Computed values

r²SCAN predicts that Zr on Al's site in zinc-blende AlP in F-43m (charge +1) has an onsite force constant Φ_ii of the zirconium atom along any direction of 14.2 eV/Å².
r²SCAN+rVV10 predicts that the reaction N-H* + HfCl4 → N-HfCl3* + HCl at a full inhibitor layer of acetylacetone (enol) (bound by Hacac + NH2* → C5H7O2* + NH3; 3.4 per nm²) on amorphous Si3N4 with 4.3 NH2 and 4.3 NH per nm² (1.16 nm² cell) (remark: an unconfirmed saddle; one patch of a glass that a learned potential made; the slab has a lower form) has a reacting Hf-N distance at the transition state of 2.12 Å, a transition-state N-H distance of the reacting pairs, shorter of the two of 2.36 Å, a TS N···H distance, longer reacting contact of 5.83 Å, a reacting Hf-Cl distance at the transition state of 3.97 Å and a reacting H-Cl distance at the transition state of 1.30 Å.
RPBE//r²SCAN+rVV10 predicts that the reaction Hf(Me2amd)3* + F* → Hf vacancy + HfF(Me2amd)3(g) (Me2amd = N,N'-dimethylacetamidinate) at a top Hf atom (originally bonded to 6 F) on HfF4(100) (1.52 nm² cell) (remark: not checked against measurements; a state may be metastable) has an energy to desorb the etch product of -0.60 eV.
transition-state theory on HSE06-D3(BJ)//r²SCAN+rVV10 gives the reaction C2H3O2* + H2 → AcOH + H* at a full inhibitor layer of acetic acid (bound by AcOH + OH* → C2H3O2* + H2O; 6.7 per nm²) on amorphous HfO2 with 6.7 OH per nm² (1.19 nm² cell, gas at 10 Pa) (remark: r2SCAN+rVV10 missed its lab check on layers' densities and losses; one patch of a glass that a learned potential made; with estimated vibrations) an Arrhenius activation energy for product desorption into the gas phase at 250 °C of 0.56 eV and a log10 of the desorption rate constant of the gaseous product in s⁻¹ at 250 °C of 11.4.
transition-state theory on optB88-vdW//r²SCAN+rVV10 predicts that bis(dimethylamino)dimethylsilane adsorbed on clean Cu(111) (supercell area of 0.88 nm²) (remark: not checked against measurements) has an E_a(molecular desorption, 250 °C) in the Arrhenius rate law of 0.85 eV, a log10 of the molecular desorption rate constant in s⁻¹ at 150 °C of 9.5, a log10 of the molecular desorption rate constant in s⁻¹ at 250 °C of 11.5 and a log10 of the molecular desorption rate constant in s⁻¹ at 350 °C of 12.8.
r²SCAN gives an interstitial tantalum atom in baddeleyite (O2Zr) a nearest-neighbor Ta-O distance (charge state +5) of 1.90 Å, a nearest-neighbor Ta-O distance (charge state +4) of 1.96 Å, a nearest-neighbor Ta-O distance (charge state +3) of 1.94 Å, a nearest-neighbor Ta-O distance (charge state +2) of 2.07 Å and a nearest-neighbor Ta-O distance (charge state +1) of 2.11 Å.
r²SCAN+rVV10 predicts that the reaction Si-O + NH3 → Si-NH2 + H-O of one molecule with one Si-O bond in Si4O5N2 in non-crystalline form (reactant complex at a single typical site: bond length 1.62 Å, Si under attack with 3 O and 1 N neighbors, departing O with 2 Si neighbors and a bond angle of 124°) (remark: a learned potential made the glass) has a partial charge of the attacked silicon from Bader analysis of 3.24 e, a Bader effective charge of the departing O atom of -1.63 e, a net atomic charge of the molecule's N from Bader analysis of -1.18 e and a net Bader charge on the transferring H of 0.39 e.
rev-vdW-DF2 predicts that Ru(0001)-adsorbed SiN(C(CH3)(NCH3))(CH3) has a sum of net atomic Bader charges over the adsorbate of -0.02 e, an adsorbate-induced work function change, one adsorbate per 1.02 nm² of -1.31 eV and a highest unscaled harmonic adsorbate frequency ω_max of 3031 1/cm.
r²SCAN on r²SCAN+rVV10 geometries gives C in place of N at the 180° domain wall on (11-20) in wurtzite AlN (the armchair inversion boundary, charge -1, one defect per 107 Å² of wall, wall moving held flat) (remark: not checked against measurements) a domain-wall motion barrier without the defect, for the same wall area of 2.048 eV.
transition-state theory on r²SCAN+rVV10 (no better than guessing on published processes) predicts that the initial uptake of trimethylaluminium with no inhibitor on Cu2O(100) (native Cu oxide model, 5.6 bridging OH/nm²) vs. a-SiO2 (4.1 OH/nm²) (at 10 Pa precursor) (remark: this method missed its lab check on sticking probabilities; first steps on ideal surfaces, not a film's selectivity; one patch of a glass that a learned potential made; the slab has a lower form; this approach missed its lab check on selectivity) has a decimal log of the ratio of uptake rates on oxidized Cu and on SiO2 at 150 °C of 0.0, a decimal log of the ratio of uptake rates on oxidized Cu and on SiO2 at 250 °C of 0.0 and a decimal log of the ratio of uptake rates on oxidized Cu and on SiO2 at 350 °C of 0.0.
harmonic transition-state theory on rev-vdW-DF2 predicts that Mo(NH3)(CO)3* → Mo(CO)3* + NH3* on the Mo/N-terminated β-Mo2N(001) surface (remark: this method missed its lab check on barriers) has a log10(k_1/s⁻¹), forward step, T = 200 °C of 4.8, a log10(k_1/s⁻¹), forward step, T = 300 °C of 6.5 and a log10(k_1/s⁻¹), forward step, T = 400 °C of 7.6.
HISS predicts that an O vacancy in amorphous In-Ga oxide (In:Ga = 1:1) (mean over samples) (remark: a learned potential made the glass; not checked against measurements) has an E_c − E(+2/0), lowest-energy site for each charge state of 0.03 eV.
transition-state theory on r²SCAN+rVV10 gives the reaction O-H* + HfCp(NMe2)3 → O-Hf(C5H5)(NMe2)2* + HNMe2 (HfCp(NMe2)3 = (cyclopentadienyl)tris(dimethylamido)hafnium) at a full inhibitor layer of trimethoxy(propyl)silane (bound by Si(nPr)(OMe)3 + H* → SiC5H13O2* + CH4O; 2.8 per nm²), less one molecule per cell, on amorphous SiO2 with 4.1 OH per nm² (1.45 nm² cell, gas at 10 Pa) (remark: not checked against measurements; from a constrained structure, not a true saddle; one patch of a glass that a learned potential made; the slab has a lower form; the top may be a constrained point on the way into the layer; with estimated vibrations) a log10(net TOF / s⁻¹) at 150 °C, without competing reactions of -8.0, a log10(net TOF / s⁻¹) at 250 °C, without competing reactions of -7.4 and a log10(net TOF / s⁻¹) at 350 °C, without competing reactions of -7.0.
B3LYP-D4/C-PCM gives the aqueous cleavage of the Si-O bond of Si(CH2SiH3)(OH)2-OSiH3 (a cluster model of a low-k film or a silane's monolayer) by OH⁻ (with 3 extra explicit water molecules and 1 M etchant, via an associative route) (remark: this method missed its lab check) a Gibbs free energy increase at 25 °C between the two points that define the ωB97M-V barrier of 77.5 kJ/mol.
r²SCAN+rVV10//rev-vdW-DF2 predicts that SiBrI3 surface species on an WSi2(112) slab (tetragonal, Si-terminated) (remark: the same calculation in rev-vdW-DF2 missed its lab check; an adsorbate has partly split; some starts fell apart, so it may be short-lived) has a ΔE_ads (negative for stable adsorption) of -2.09 eV and a ΔE_form (ref. HBr(g), SiH4(g), HI(g), H2(g)) of -4.93 eV.
rev-vdW-DF2 predicts that an ordered monolayer of the phosphonic acid C18H39O3P (R-PO(OH)2 → RPO3* + H2, R = octadecyl) on bare TiN(100) surface (grafting density 3.74 molecules/nm², 1 per simulation cell) has a n(gauche) for the tail bonds of 0 per cell, an average number of bonds formed with the substrate of 3 per molecule and a mean molecule–substrate oxygen–titanium bond distance of 1.99 Å.
r²SCAN+rVV10 gives a vacuum-separated Hf0.5Zr0.5O2 (101) slab containing 8 cation planes and constructed from the non-centrosymmetric orthorhombic structure (space group Pca2_1) (polarization along the c axis, alternating Hf/Zr layers, coverage of 4 H2O per 37 Å² on each surface) (remark: this method missed its lab check; includes the effect of the field from its faces' net charge; it may have no barrier to the lower form; only metastable) an adsorption energy per H2O relative to the bare film (negative if favorable) of -1.452 eV.
r²SCAN predicts that an interstitial chlorine atom in B20 RuSi has a nearest-neighbor Cl-Si distance (charge state +1) of 2.08 Å.
HSE06-D3(BJ)//r²SCAN+rVV10 predicts that the reaction O-H* + MoCl5 → O-MoCl4* + HCl at a full inhibitor layer of CF3C2H4SH (bound by CF3C2H4SH + OH* → C3H4SF3* + H2O; 2.7 per nm²), less one molecule per cell, on amorphous Al2O3 with 7.2 OH per nm² (1.11 nm² cell) (remark: not checked against measurements; an unconfirmed saddle; its electronic state is in doubt; one patch of a glass that a learned potential made; the slab has a lower form) has an energy of the transition state with respect to the separated reactants of -0.44 eV, an activation energy from the adsorbed state of 1.59 eV and a transition-state energy difference between the inhibited and uninhibited surfaces (inhibited − uninhibited, each at its best site) of 1.00 eV.
r²SCAN + Boltzmann transport with a constant relaxation time predicts that hexagonal B3Ru7 in P6_3mc (r2SCAN-optimized geometry) (remark: this method missed its lab check on Hall coefficients for a constant mean free path) has an ordinary R_H at 295 K (H ∥ a, low-field limit, negative if electron-like) of 4.46 ×10⁻¹⁰ m³/C, a 295 K low-field ordinary Hall coefficient (B along c, electrons negative, holes positive) of 8.17 ×10⁻¹⁰ m³/C and an orientation-averaged normal Hall coefficient at 295 K (low field, negative for n-type conduction) of 5.70 ×10⁻¹⁰ m³/C.
LAK on r²SCAN geometries gives an O atom (bonded to 4 In; 3.28 Å from the defect) at an O vacancy (charge 0; the missing O was bonded to 4 In; nearest metals In at 1.5 Å, In at 2.1 Å, In at 2.2 Å, In at 2.6 Å and Zn at 3.7 Å) in In-Ga-Zn oxide (amorphous, 5:1:6 metal atomic ratio) (remark: such values missed their lab check; a learned potential made the glass) a NQCC C_Q for ¹⁷O of 1.53 MHz.
rev-vdW-DF2 predicts that Ni(111) with adsorbed CH3CH2CH has a sum of net atomic Bader charges over the adsorbate of -0.30 e, an adsorbate-induced work function change, one adsorbate per 0.85 nm² of -0.64 eV and a highest unscaled harmonic adsorbate frequency ω_max of 3015 1/cm.
HSE06 on r²SCAN+rVV10 geometries gives polar orthorhombic ZrO2 (space group 29) with cation-site Y at 6.25% and compensating O vacancies on 1.56% of the O sublattice (zero pressure, single Zr30Y2O63 SQS realization, uniform (no nucleation or domain walls) switching through the tetragonal phase) (remark: not checked against measurements) a ferroelectric switching barrier of 30.5 meV per formula unit.
RPBE//rev-vdW-DF2 predicts that Al(C2H5)I* → Al(C2H5)* + I* on the Al-terminated Al3Ta(110) surface (remark: this method puts whole depositions too far uphill) has an energy change of the surface reaction, each species adsorbed on its own of 0.22 eV.